First-principles data

Task: estimate the PBEsol on HSE06 geometries result for a chromium atom occupying an indium lattice site in cubic In2O3 (charge +2, spin 1/2, on the In site with 6 O at a mean 2.19 Å, about C2 symmetry, nucleus: In with 6 O at 2.12 to 2.32 Å, 3.35 Å from the atom with the most spin, mean of 2 alike) (remark: the isotropic part lacks core polarization).
Answer: ¹¹⁵In isotropic hyperfine constant 123 MHz and ¹¹⁵In anisotropic HF coupling A_aniso (A∥ = A_iso + 2A_aniso) 3.89 MHz